Simulation summary

GaN in P63mc, ordered alloy with B on 1 of 8 Ga sites, wurtzite structure, neutral Ga7BN8 cell of symmetry P3m1, in tension along [0001], other stresses relaxed by DFT (r2SCAN) → lateral strain ε_lat parallel to [2-1-10] at 8.4% axial extension -1.2 %, lateral strain ε_lat parallel to [2-1-10] at 8.8% axial extension -1.2 %, lateral strain ε_lat parallel to [2-1-10] at 10% axial extension -1.3 %
Ti2N in P4_2/mnm, anti-rutile-type structure, in tension along [100], other stresses relaxed by DFT (r2SCAN) → strain perpendicular to both the pulling direction and [010] at 30% axial extension -4.8 %, strain perpendicular to both the pulling direction and [010] at 32.5% axial extension -5.0 %, strain perpendicular to both the pulling direction and [010] at 35% axial extension -5.1 %, strain perpendicular to both the pulling direction and [010] at 37.5% axial extension -5.2 %
NiGe in Pnma, structure type MnP, lattice parameters b < a < c, [100] tensile test under uniaxial stress conditions by DFT (r2SCAN) → strain perpendicular to both the pulling direction and [010] at 1% axial extension -0.2 %, strain perpendicular to both the pulling direction and [010] at 2.5% axial extension -0.1 %, strain perpendicular to both the pulling direction and [010] at 5% axial extension -0.2 %, strain perpendicular to both the pulling direction and [010] at 7.5% axial extension -0.1 %, strain perpendicular to both the pulling direction and [010] at 10% axial extension 0.0 %, strain perpendicular to both the pulling direction and [010] at 12.5% axial extension 0.1 %
KTaO3 in Pm-3m, cubic perovskite, uniaxial tension along [110], lateral stresses relaxed by DFT (r2SCAN) (remark: run without spin, though a magnetic state lies lower at the highest stress; past the first instability in r2SCAN) → strain perpendicular to both the pulling direction and [001] at 15% axial extension -4.3 %, strain perpendicular to both the pulling direction and [001] at 17.5% axial extension -4.6 %, strain perpendicular to both the pulling direction and [001] at 20% axial extension -4.8 %, strain perpendicular to both the pulling direction and [001] at 22.5% axial extension -4.9 %, strain perpendicular to both the pulling direction and [001] at 25% axial extension -4.9 %, strain perpendicular to both the pulling direction and [001] at 27.5% axial extension -4.9 %
TiN in Fm-3m, ordered alloy with Mo substituting for 1 of 8 Ti atoms, neutral Ti7MoN8 cell of symmetry Fm-3m, in tension along [100], other stresses relaxed by DFT (r2SCAN) → strain perpendicular to both the pulling direction and [010] at 15% axial extension -2.2 %, strain perpendicular to both the pulling direction and [010] at 17.5% axial extension -2.5 %
FeAl in Pm-3m, tensile loading in the [111] direction, uniaxial stress state by DFT (r2SCAN) (remark: a lower, probably false magnetic state was set aside; run without spin, though a magnetic state lies lower at the highest stress) → lateral strain ε_lat parallel to [1-10] at 1% axial extension -0.2 %, lateral strain ε_lat parallel to [1-10] at 2.5% axial extension -0.5 %, lateral strain ε_lat parallel to [1-10] at 5% axial extension -0.9 %, lateral strain ε_lat parallel to [1-10] at 7.5% axial extension -1.3 %, lateral strain ε_lat parallel to [1-10] at 10% axial extension -1.8 %, lateral strain ε_lat parallel to [1-10] at 12.5% axial extension -2.3 %
CoFe in Pm-3m, tensile loading in the [110] direction, uniaxial stress state by DFT-PBEsol (remark: past the first instability in PBEsol) → lateral strain ε_lat parallel to [001] at 15% axial extension -6.2 %, lateral strain ε_lat parallel to [001] at 17.5% axial extension -7.1 %, lateral strain ε_lat parallel to [001] at 20% axial extension -8.2 %, lateral strain ε_lat parallel to [001] at 22.5% axial extension -8.8 %, lateral strain ε_lat parallel to [001] at 25% axial extension -9.5 %, lateral strain ε_lat parallel to [001] at 27.5% axial extension -11.2 %
HfB2 in P6/mmm, AlB2-type phase, stretched in the [10-10] direction under uniaxial stress conditions by DFT (r2SCAN) → lateral strain ε_lat parallel to [-12-10] at 1% axial extension 0.0 %, lateral strain ε_lat parallel to [-12-10] at 2.5% axial extension -0.1 %, lateral strain ε_lat parallel to [-12-10] at 5% axial extension -0.3 %, lateral strain ε_lat parallel to [-12-10] at 7.5% axial extension -0.5 %, lateral strain ε_lat parallel to [-12-10] at 10% axial extension -0.8 %, lateral strain ε_lat parallel to [-12-10] at 11.3% axial extension -0.9 %
ZrN in Fm-3m, tensile loading in the [111] direction, uniaxial stress state by DFT (r2SCAN) (remark: past the first instability in r2SCAN) → strain perpendicular to both the pulling direction and [1-10] at 20% axial extension -3.7 %, strain perpendicular to both the pulling direction and [1-10] at 22.5% axial extension -3.9 %, strain perpendicular to both the pulling direction and [1-10] at 25% axial extension -4.0 %, strain perpendicular to both the pulling direction and [1-10] at 27.5% axial extension -4.1 %, strain perpendicular to both the pulling direction and [1-10] at 30% axial extension -4.1 %, strain perpendicular to both the pulling direction and [1-10] at 32.5% axial extension -4.2 %
AlAs in F-43m, under uniaxial compression along [110], all other stress components relaxed by DFT (r2SCAN) (remark: past the first instability in r2SCAN) → lateral strain ε_lat normal to the plane containing the load axis and [001] at 14% longitudinal compressive strain 0.4 %, lateral strain ε_lat normal to the plane containing the load axis and [001] at 16% longitudinal compressive strain 0.9 %, lateral strain ε_lat normal to the plane containing the load axis and [001] at 18% longitudinal compressive strain 2.1 %, lateral strain ε_lat normal to the plane containing the load axis and [001] at 19% longitudinal compressive strain 3.3 %, lateral strain ε_lat normal to the plane containing the load axis and [001] at 20% longitudinal compressive strain 4.5 %
Ru in P6_3/mmc, ordered alloy with Pb substituting for 1 of 16 Ru atoms, Ru15Pb (P-6m2), uncharged cell, stretched in the [0001] direction with all other strains free to relax by DFT (r2SCAN) (remark: run without spin, though a magnetic state lies lower at the highest stress) → lateral strain ε_lat parallel to [2-1-10] at 12.5% axial extension -2.4 %, lateral strain ε_lat parallel to [2-1-10] at 15% axial extension -2.9 %, lateral strain ε_lat parallel to [2-1-10] at 17.5% axial extension -3.3 %
BP in F-43m, tensile loading in the [110] direction, uniaxial stress state by DFT (r2SCAN) (remark: past the first instability in r2SCAN) → lateral strain ε_lat parallel to [001] at 22.5% axial extension -5.4 %, lateral strain ε_lat parallel to [001] at 25% axial extension -6.4 %, lateral strain ε_lat parallel to [001] at 27.5% axial extension -7.2 %, lateral strain ε_lat parallel to [001] at 30% axial extension -8.3 %, lateral strain ε_lat parallel to [001] at 32.5% axial extension -9.2 %